{"compound": "ScZrTi2As2", "space_group": "I4mm", "method": "r2SCAN", "partial DOS of Sc 3d states at EF per eV and Sc atom": 0.34, "partial DOS of Zr 4d states at EF per eV and Zr atom": 0.63, "partial DOS of Ti 3d states at EF per eV and Ti atom": 0.56, "partial DOS of As 4s states at EF per eV and As atom": 0.003, "partial DOS of As 4p states at EF per eV and As atom": 0.039}
{"compound": "Sc6Te2S", "space_group": "C2/m", "method": "r2SCAN", "partial DOS of Sc 3d states at EF per eV and Sc atom": 0.92, "partial DOS of Te 5s states at EF per eV and Te atom": 0.008, "partial DOS of Te 5p states at EF per eV and Te atom": 0.056, "partial DOS of S 3p states at EF per eV and S atom": 0.042}